Calculated properties

r2SCAN gives CaSiN2 (calcium silicon nitride) (I-42d) an electron band mass of 1.33 m_0.

mBJ predicts that SrNb2O6 (strontium metaniobate) (C2/m) has an electron band mass of 1.26 m_0.

PBEsol predicts that RbCaSbI6 (P312) has an electron band mass of 0.97 m_0.

r2SCAN gives CaBi2O6 (P-31m) an electron band mass of 0.37 m_0.